At the r²SCAN level, Ca12PdZn6 (Im-3) shows an avg. Bader charge (Ca) of 1.19 e, an avg. Bader charge (Pd) of -3.67 e and an avg. Bader charge (Zn) of -1.76 e.
At the r²SCAN level, SnAg (Cmcm) shows an avg. Bader charge (Ag) of -0.27 e and an avg. Bader charge (Sn) of 0.27 e.
According to r²SCAN, CoCr2C (Pnma) has an avg. Bader charge (Cr) of 0.78 e, an avg. Bader charge (Co) of -0.09 e and an avg. Bader charge (C) of -1.48 e.
At the r²SCAN level, W7Ta (P4/mmm) shows an avg. Bader charge (Ta) of 0.81 e and an avg. Bader charge (W) of -0.12 e.
According to r²SCAN, Sn2YBa (P4/mmm) has an avg. Bader charge (Ba) of 1.15 e, an avg. Bader charge (Y) of 1.55 e and an avg. Bader charge (Sn) of -1.35 e.
At the r2SCAN+rVV10 level, In3HfI7 (Cm) shows an avg. Bader charge (In) of 0.66 e, an avg. Bader charge (Hf) of 2.06 e and an avg. Bader charge (I) of -0.57 e.
At the r²SCAN level, Ba8Pt3Ag2 (C2/m) shows an avg. Bader charge (Ba) of 1.01 e, an avg. Bader charge (Pt) of -1.77 e and an avg. Bader charge (Ag) of -1.36 e.
At the r2SCAN+rVV10 level, Rb(NH3)2I (C2/c) shows an avg. Bader charge (Rb) of 0.84 e, an avg. Bader charge (N) of -1.17 e, an avg. Bader charge (H) of 0.38 e and an avg. Bader charge (I) of -0.77 e.
At the r²SCAN level, Ga3PtSc2 (P3m1) shows an avg. Bader charge (Sc) of 1.58 e, an avg. Bader charge (Pt) of -1.87 e and an avg. Bader charge (Ga) of -0.43 e.
According to r2SCAN+rVV10, C14H11BrO2S (P21) has an avg. Bader charge (C) of 0.09 e, an avg. Bader charge (H) of 0.07 e, an avg. Bader charge (O) of -1.18 e, an avg. Bader charge (S) of 0.36 e and an avg. Bader charge (Br) of -0.05 e.
At the r2SCAN+U level, Ti3Y3O8Se2 (P21/m) shows an avg. Bader charge (Y) of 2.17 e, an avg. Bader charge (Ti) of 2.23 e, an avg. Bader charge (O) of -1.32 e and an avg. Bader charge (Se) of -1.34 e.
According to r²SCAN, BiGaPd6 (P4/mmm) has an avg. Bader charge (Pd) of -0.23 e, an avg. Bader charge (Ga) of 0.68 e and an avg. Bader charge (Bi) of 0.73 e.
At the r²SCAN level, Cr6CN3 (R3) shows an avg. Bader charge (Cr) of 1.08 e, an avg. Bader charge (C) of -1.63 e and an avg. Bader charge (N) of -1.61 e.
At the r2SCAN+rVV10 level, AuCsI2Cl (I4/mmm) shows an avg. Bader charge (Cs) of 0.85 e, an avg. Bader charge (Au) of 0.24 e, an avg. Bader charge (I) of -0.27 e and an avg. Bader charge (Cl) of -0.55 e.
According to r²SCAN, Ti4AlS8 (F-43m) has an avg. Bader charge (Al) of 2.34 e, an avg. Bader charge (Ti) of 1.76 e and an avg. Bader charge (S) of -1.17 e.
At the r2SCAN+rVV10 level, Np2URb3S6 (C2/m) shows an avg. Bader charge (Rb) of 0.79 e, an avg. Bader charge (U) of 1.95 e, an avg. Bader charge (Np) of 1.86 e and an avg. Bader charge (S) of -1.34 e.
At the r²SCAN level, Ga2Rh3La3 (Cmcm) shows an avg. Bader charge (La) of 1.29 e, an avg. Bader charge (Rh) of -1.31 e and an avg. Bader charge (Ga) of 0.02 e.
At the r²SCAN level, PdIn2Sn2 (I41/amd) shows an avg. Bader charge (Pd) of -0.74 e, an avg. Bader charge (In) of 0.34 e and an avg. Bader charge (Sn) of 0.02 e.
At the r²SCAN level, ZnNi8Ge2 (C2/m) shows an avg. Bader charge (Ni) of -0.08 e, an avg. Bader charge (Zn) of 0.29 e and an avg. Bader charge (Ge) of 0.18 e.
According to r²SCAN, Mg3Ir4Si (I4/mmm) has an avg. Bader charge (Mg) of 1.62 e, an avg. Bader charge (Ir) of -1.48 e and an avg. Bader charge (Si) of 1.04 e.
At the r²SCAN level, Al2GaCu9 (P4/mmm) shows an avg. Bader charge (Cu) of -0.38 e, an avg. Bader charge (Ga) of 0.23 e and an avg. Bader charge (Al) of 1.61 e.
At the r2SCAN+U+rVV10 level, Mn2CsGeI8 (C2/m) shows an avg. Bader charge (Cs) of 0.85 e, an avg. Bader charge (Mn) of 1.16 e, an avg. Bader charge (Ge) of 0.82 e and an avg. Bader charge (I) of -0.50 e.
According to r2SCAN+U+rVV10, CoCuRbBr5 (C2/c) has an avg. Bader charge (Rb) of 0.85 e, an avg. Bader charge (Cu) of 0.84 e, an avg. Bader charge (Co) of 1.09 e and an avg. Bader charge (Br) of -0.56 e.
At the r²SCAN level, IrRuFe (Imm2) shows an avg. Bader charge (Fe) of 0.59 e, an avg. Bader charge (Ru) of -0.02 e and an avg. Bader charge (Ir) of -0.57 e.